crystal  space group  case  theory  WF [eV]
Ti₃Mo₂GeC₄(101̄2) slab  #194  -  PBEsol  4.05
NaSc24Sb6N21  P-31m  (0001) surface  r2SCAN  1.92
Sc₂Fe₃Al(101̄1) slab  #194  -  r2SCAN  3.30
Ti₂C(101) slab  #141  -  r2SCAN  2.77